transition-state theory on optB88-vdW//r2SCAN+rVV10 run on a-HfO₂ with an OH site density of 6.7 sites/nm², reaction O-H* + MoCl5 → O-MoCl4* + HCl at a full inhibitor layer of acetylacetone (enol) (bound by Hacac + OH* → C5H7O2* + H2O; 3.3 per nm²), 1.19 nm² cell, gas at 10 Pa (remark: not checked against measurements; from a constrained structure, not a true saddle; one patch of a glass that a learned potential made; with estimated vibrations) finished: log10 of the reaction probability at 400 °C = -6.9
r2SCAN+rVV10 run on bare Cu(110), MoO2Cl2 adsorbed on a full inhibitor layer of (dimethylamino)trimethylsilane (bound by SiMe3(NMe2) → SiC5H14N* + ½ H2; 1.9 per nm²), less one molecule per cell,, 1.08 nm² cell (remark: not checked against measurements) finished: non-dissociative adsorption energy (negative if bound) = -2.77 eV
transition-state theory on rev-vdW-DF2//r2SCAN+rVV10 run on a-MoO₃ surface (4.1 OH nm⁻²) representing the native oxide of molybdenum, reaction Ru(EtCp)2 → C14H17Ru* + H* (by C-H scission, and then H2O leaves to the gas; Ru(EtCp)2 = bis(ethylcyclopentadienyl)ruthenium) at a full inhibitor layer of butanethiol (bound by BuSH + OH* → C4H9S* + H2O; 4.1 per nm²), less one molecule per cell,, 1.46 nm² cell, gas at 10 Pa (remark: not checked against measurements; one patch of a glass that a learned potential made; the product can fall back, so it assumes a further step that takes 1 s; with estimated vibrations) finished: base-10 logarithm of the per-site net rate in s⁻¹ at 150 °C, assuming no competing reactions = -16.1, base-10 logarithm of the per-site net rate in s⁻¹ at 250 °C, assuming no competing reactions = -15.4, base-10 logarithm of the per-site net rate in s⁻¹ at 350 °C, assuming no competing reactions = -13.9
optB88-vdW//r2SCAN+rVV10 run on SiOCH model surface of methylated a-SiO₂ (2.8 Si-CH₃/nm², 1.4 OH/nm²), reaction O-H* + Co(iPr-amd)2 → O-Co(iPr-amd)* + HiPr-amd (Co(iPr-amd)2 = bis(N,N'-diisopropylacetamidinato)cobalt), 1.45 nm² cell (remark: r2SCAN+rVV10 missed its lab check on barriers; one patch of a glass that a learned potential made; the slab may have a lower form) finished: Ea from the adsorbed state = 0.20 eV, apparent activation energy relative to the separated reactants = -1.24 eV
transition-state theory on r2SCAN+rVV10 run on clean (0001) surface of ruthenium, reaction C6H18NSi2* → CH2* + C5H16NSi2* at a full inhibitor layer of hexamethyldisilazane (bound by SiMe3(NHSiMe3) → Si2C6H18N* + ½ H2; 1.9 per nm²), 1.57 nm² cell (remark: this method missed its lab check on layers' densities and losses; with estimated vibrations) finished: forward Arrhenius activation energy at 250 °C = 0.14 eV, log10 of the forward Arrhenius prefactor in s⁻¹ at 250 °C = 12.9, lg(k_forward/s⁻¹) at 250 °C = 11.6, lg(rf / s⁻¹) per site, reverse reaction excluded, T = 250 °C = 11.6
transition-state theory on r2SCAN+rVV10 run on clean (110) surface of tungsten, reaction HfCpCl3 → Hf(C5H5)Cl2* + Cl* (HfCpCl3 = trichloro(cyclopentadienyl)hafnium) at a full inhibitor layer of butanethiol (bound by BuSH → C4H9S* + ½ H2; 6.1 per nm²), 1.48 nm² cell, gas at 10 Pa (remark: not checked against measurements; from a constrained structure, not a true saddle; its electronic state is in doubt; the final products' energy is unknown; with estimated vibrations) finished: base-10 logarithm of the per-site net rate in s⁻¹ at 150 °C, assuming no competing reactions = -62.8, base-10 logarithm of the per-site net rate in s⁻¹ at 250 °C, assuming no competing reactions = -51.2, base-10 logarithm of the per-site net rate in s⁻¹ at 350 °C, assuming no competing reactions = -43.2
transition-state theory on HSE06-D3(BJ)//r2SCAN+rVV10 run on Si₀.₅Ge₀.₅(100)-2×1 surface with one hydrogen atom bonded to each end of every dimer, (cyclopentadienyl)tris(dimethylamido)hafnium adsorbed, 1.22 nm² cell (remark: not checked against measurements; one random arrangement of the alloy) finished: decadic logarithm of the molecular desorption rate constant in s⁻¹ at 150 °C = 10.3, decadic logarithm of the molecular desorption rate constant in s⁻¹ at 250 °C = 12.0, decadic logarithm of the molecular desorption rate constant in s⁻¹ at 350 °C = 13.1
r2SCAN+rVV10 run on bare Co(0001), reaction Ru(tmm)(CO)3 → C7H5O3Ru* + H* (by C-H scission; Ru(tmm)(CO)3 = tricarbonyl(trimethylenemethane)ruthenium) at a full inhibitor layer of trimethoxy(propyl)silane (bound by Si(nPr)(OMe)3 → SiC6H15O3* + ½ H2; 1.4 per nm²), less one molecule per cell,, 1.47 nm² cell (remark: other bonds change too) finished: Bader partial charge on the reacting Co atom in the transition-state structure = 0.06 e, Bader partial charge on the reacting C atom in the transition-state structure = -0.41 e
r2SCAN+rVV10 run on clean tetragonal W₂N(001) with a β-Mo₂N-type structure, reaction Ru(EtCp)2 → C14H17Ru* + H* (by C-H scission, with the H going to the surface's N; Ru(EtCp)2 = bis(ethylcyclopentadienyl)ruthenium), 1.46 nm² cell (remark: not checked against measurements; the slab has a lower form) finished: reaction energy to the adsorbed products, relative to the separated reactants = -3.34 eV
rev-vdW-DF2//r2SCAN+rVV10 run on model of the native oxide film on cobalt, wurtzite CoO(0001) with bridging OH at a surface density of 5.7 nm⁻², reaction [C4H9S]* + MoO2Cl2 → Cl* + [C4H9S]MoO2Cl at a full inhibitor layer of butanethiol (bound by BuSH + OH* → C4H9S* + H2O; 5.7 per nm²), less one molecule per cell,, 1.40 nm² cell (remark: not checked against measurements; its electronic state is in doubt; other bonds change too; this method nearly closes the oxide's gap) finished: reaction energy to the adsorbed products, relative to the separated reactants = -0.25 eV
transition-state theory on r2SCAN+rVV10 run on clean (111) surface of rhodium, reaction Ru(EtCp)2 → Ru(EtCp)* + EtCp* (Ru(EtCp)2 = bis(ethylcyclopentadienyl)ruthenium) at a full inhibitor layer of butanethiol (bound by BuSH → C4H9S* + ½ H2; 7.0 per nm²), 0.99 nm² cell, gas at 10 Pa (remark: not checked against measurements; a surface atom is drawn up, over an unknown barrier; from a constrained structure, not a true saddle; r2SCAN+rVV10's magnetism here may be an artefact; the final products' energy is unknown; the top may be a constrained point on the way into the layer; with estimated vibrations) finished: base-10 logarithm of the per-site net rate in s⁻¹ at 150 °C, assuming no competing reactions = -54.6, base-10 logarithm of the per-site net rate in s⁻¹ at 250 °C, assuming no competing reactions = -44.4, base-10 logarithm of the per-site net rate in s⁻¹ at 350 °C, assuming no competing reactions = -37.5
RPBE//r2SCAN+rVV10 run on clean (110) surface of molybdenum, reaction C2H5S* → C2H5* + S* at a full inhibitor layer of diethyl disulfide (bound by Et2S2 → 2 C2H5S*; 2.6 per nm²), 1.54 nm² cell (remark: r2SCAN+rVV10 missed its lab check on layers' densities and losses) finished: reaction barrier = 0.70 eV
transition-state theory on rev-vdW-DF2//r2SCAN+rVV10 run on bare (100) face of TiN, reaction [C7H8N]* + MoCl5 → Cl* + [C7H8N]MoCl4 at a full inhibitor layer of p-toluidine (bound by toluidine → C7H8N* + ½ H2; 5.6 per nm²), 1.78 nm² cell, gas at 10 Pa (remark: not checked against measurements; from a constrained structure, not a true saddle; the adsorbed precursor is ionized, so this holds only at about one per cell; with estimated vibrations) finished: log10(k/s⁻¹) from the adsorbed state at 400 °C = -49.0
HSE06-D3(BJ)//r2SCAN+rVV10 run on a-Si₃N₄ with 4.3 NH₂/nm² and 4.3 NH/nm², (cyclopentadienyl)tris(dimethylamido)hafnium adsorbed on a full inhibitor layer of octylphosphonic acid (bound by OctPO3H2 + NH2* → PC8H18O3* + NH3; 4.3 per nm²), 1.16 nm² cell (remark: not checked against measurements; one patch of a glass that a learned potential made; the slab has a lower form) finished: non-dissociative adsorption energy (negative if bound) = -0.62 eV
transition-state theory on ωB97M-V//r2SCAN+rVV10 run on Si(100)-(2×1), with one H on each dimer atom, carrying the product of Si-H* + MoCp2H2 → Si-MoH2(C5H5)* + CpH, reaction MoH2(C5H5)* + H2 → MoH3* + CpH, 1.18 nm² cell, gas at 10 Pa (remark: not checked against measurements; a barrierless path may exist; a higher saddle may lie on the way; the precursor's own reaction is doubtful; the product can fall back, so it assumes a further step that takes 1 s; the saddle covers only part of the step) finished: base-10 logarithm of the per-site net rate in s⁻¹ at 150 °C, assuming no competing reactions = -17.7, base-10 logarithm of the per-site net rate in s⁻¹ at 250 °C, assuming no competing reactions = -14.0, base-10 logarithm of the per-site net rate in s⁻¹ at 350 °C, assuming no competing reactions = -13.0, base-10 logarithm of the per-site net rate in s⁻¹ at 450 °C, assuming no competing reactions = -12.7
transition-state theory on rev-vdW-DF2//r2SCAN+rVV10 run on OH-terminated a-WO₃ (4.1 OH/nm²) as a model for tungsten native oxide, reaction C5H13O2Si* + H2O → C5H14O3Si + H* at a full inhibitor layer of trimethoxy(propyl)silane (bound by Si(nPr)(OMe)3 + H* → SiC5H13O2* + CH4O; 2.0 per nm²), 1.46 nm² cell, gas at 10 Pa (remark: r2SCAN+rVV10 missed its lab check on layers' densities and losses; one patch of a glass that a learned potential made) finished: base-10 logarithm of the per-site net rate in s⁻¹ at 150 °C, assuming no competing reactions = -8.2, base-10 logarithm of the per-site net rate in s⁻¹ at 250 °C, assuming no competing reactions = -6.6, base-10 logarithm of the per-site net rate in s⁻¹ at 350 °C, assuming no competing reactions = -5.5, base-10 logarithm of the per-site net rate in s⁻¹ at 450 °C, assuming no competing reactions = -4.7
rev-vdW-DF2//r2SCAN+rVV10 run on clean (111) surface of platinum, H2O adsorbed on a full inhibitor layer of butanethiol (bound by BuSH → C4H9S* + ½ H2; 5.4 per nm²), 1.67 nm² cell (remark: r2SCAN+rVV10 missed its lab check on layers' densities and losses; the reference surface relaxed to a lower form) finished: non-dissociative adsorption energy (negative if bound) = -0.16 eV
transition-state theory on r2SCAN+rVV10 run on amorphous Al2O3 with 7.2 OH per nm², carrying the product of O-H* + Ru(acac)2(CO)2 → O-Ru(acac)(CO)2* + Hacac, H2 adsorbed, 2.22 nm² cell, gas at 10 Pa (remark: not checked against measurements; one patch of a glass that a learned potential made; the slab has a lower form) finished: common logarithm of the fraction of sites occupied by the intact molecule at equilibrium at 250 °C, disregarding reactions = -3.8
transition-state theory on optB88-vdW//r2SCAN+rVV10 (no better than guessing on published processes) run on TiN(100) (bare) vs. a-Si₃N₄ (NH₂: 4.3 nm⁻², NH: 4.3 nm⁻²), initial uptake of Co(CO)3(NO) with no inhibitor, precursor at 10 Pa (remark: r2SCAN+rVV10 missed its lab check on sticking probabilities; first steps on ideal surfaces, not a film's selectivity; one patch of a glass that a learned potential made; the reference surface relaxed to a lower form; the slab has a lower form; this approach missed its lab check on selectivity; uptake on TiN(100) may be too high) finished: log₁₀ of the uptake-rate ratio of TiN(100) to Si₃N₄ at 150 °C = 9.7, log₁₀ of the uptake-rate ratio of TiN(100) to Si₃N₄ at 250 °C = 8.6, log₁₀ of the uptake-rate ratio of TiN(100) to Si₃N₄ at 350 °C = 7.9
transition-state theory on rev-vdW-DF2//r2SCAN+rVV10 (no better than guessing on published processes) run on clean ruthenium (0001) versus OH-terminated amorphous Ta₂O₅ (4.7 OH/nm²), initial uptake of (2,4-dimethylpentadienyl)(ethylcyclopentadienyl)ruthenium with no inhibitor, precursor at 10 Pa (remark: this method missed its lab check on sticking probabilities; first steps on ideal surfaces, not a film's selectivity; one patch of a glass that a learned potential made; the slab has a lower form; this approach missed its lab check on selectivity; uptake on Ru(0001) may be too high; uptake on Ta2O5 may be too low) finished: log10(R_Ru(0001)/R_Ta₂O₅) for uptake at 250 °C = 9.3, log10(R_Ru(0001)/R_Ta₂O₅) for uptake at 350 °C = 7.6
r2SCAN+rVV10 run on bare Si-Co-Si-terminated CoSi₂(111) surface, reaction HfCl4 → HfCl3* + Cl* at a full inhibitor layer of aniline (bound by aniline → C6H6N* + H*; 3.6 per nm²), less one molecule per cell,, 1.10 nm² cell (remark: an unconfirmed saddle) finished: dTS(Hf–Cl), reacting atoms = 2.69 Å, dTS(Hf–Si), reacting atoms = 3.12 Å, dTS(Cl–Si), reacting atoms = 2.63 Å
transition-state theory on rev-vdW-DF2//r2SCAN+rVV10 run on amorphous TiO2 with 4.1 OH per nm², bis(acetylacetonato)dicarbonylruthenium adsorbed, 1.46 nm² cell, gas at 10 Pa (remark: not checked against measurements; a lower, reacted state exists; one patch of a glass that a learned potential made) finished: common logarithm of the fraction of sites occupied by the intact molecule at equilibrium at 250 °C, disregarding reactions = -7.2